DFT results

crystal	space group	method	shear modulus [GPa]	elastic modulus [GPa]
monoclinic Li5Fe4Co2As6	P2, No. 3	DFT-r2SCAN	29	70
CaPbO3	R3c	DFT-r2SCAN	51	135